First-principles data

Q: What does HSE06 hybrid DFT give for the sodium calcium arsenide NaCaAs (#129)?
A: The calculated bandgap is 1.7 eV.

Task: estimate the DD-RSH-CAM with spin-orbit coupling result for Ca3PbTi4O12 (Pm).
Answer: calculated energy by which the lowest direct gap exceeds the band gap with the DD-RSH-CAM functional 0.05 eV